{"formula": "hexafluoroacetylacetone (enol) adsorbed on bare InP(110)", "case": "intact molecule, surface coverage 0.68 nm^-2", "xc": "r²SCAN+rVV10", "shortest O(adsorbate)-In(surface) bond length [Å]": 2.15, "shortest C(adsorbate)-P(surface) bond length [Å]": 1.97, "largest C-C bond length change upon adsorption [Å]": 0.128, "largest-magnitude change in C-O bond length on adsorption (signed) [Å]": 0.086, "largest-magnitude change in C-F bond length on adsorption (signed) [Å]": 0.021}